r²SCAN gives LaCoNiIr3 [P-6m2] (remark: the magnetic order is undecided) a largest local moment of 1.87 μB, a net magnetization of 0.00 T, an absolute spin polarisation at the Fermi level of 0.00 % and an energy advantage of parallel spin alignment over the best alternative arrangement of -1 meV per magnetic atom.
r²SCAN predicts that NaTiSe$_2$ [R$\bar{3}$m] (remark: the magnetic order is undecided) has a largest local moment of 0.85 μB, a net magnetization of 0.00 T, an absolute spin polarisation at the Fermi level of 0.00 % and an energy advantage of parallel spin alignment over the best alternative arrangement of -1 meV per magnetic atom.